DFT (r2SCAN) gives an In atom (bonded to 6 O; 2.78 Å from the defect) at interstitial H (charge +1; as a hydroxyl; nearest metals Ga at 2.4 Å, In at 2.8 Å, Ga at 2.8 Å, Ga at 3.0 Å and In at 3.1 Å) in amorphous In-Ga-Zn oxide (In:Ga:Zn = 1:4:1) (remark: such values missed their lab check, which had only other elements; a learned potential made the glass) a quadrupole coupling C_Q of ¹¹⁵In of 219 MHz and a field-gradient asymmetry η of 0.46.
DFT (r2SCAN) gives calcium interstitial in amorphous ZrO2 (q = +2, average of the lowest-energy sites of the cells) (remark: this method missed its lab check; a learned potential made the glass) a distance from Ca to its nearest atom of 2.20 Å.